{"compound": "MoN", "space_group": "Pnma", "system": "He trapped at a vacancy of N, He next to 4 Mo and 3 N", "method": "r²SCAN", "ħω_min of the three He normal modes (frozen host) [meV]": 54, "second-lowest of the three local vibrational mode energies of He (host atoms fixed) [meV]": 71, "highest of the three localised-mode energies of helium (frozen host) [meV]": 87}
{"compound": "NiSi2", "space_group": "Fm-3m", "system": "He in an interstitial position, most stable position, He coordination: 8 Si + 6 Ni", "method": "r²SCAN", "ħω_min of the three He normal modes (frozen host) [meV]": 83, "second-lowest of the three local vibrational mode energies of He (host atoms fixed) [meV]": 83, "highest of the three localised-mode energies of helium (frozen host) [meV]": 83}